pair of neutral Si and V atoms in vacuum, lowest-energy state found, μ > 0 for V(δ+) polarity | scalar-relativistic r²SCAN | dipole moment (0.15 Å apart) -1.53 D | dipole moment (0.2 Å apart) 1.93 D | dipole moment (0.25 Å apart) 2.45 D | dipole moment (0.3 Å apart) -0.16 D | dipole moment (0.35 Å apart) -0.39 D | dipole moment (0.4 Å apart) 6.01 D
gaseous RuH(NHSi(NH2)3)(chd)(CO)2, chd: 1,3-cyclohexadiene | ωB97X-D3(BJ) (remark: a species has a lower, rearranged form) | dipole moment 2.94 D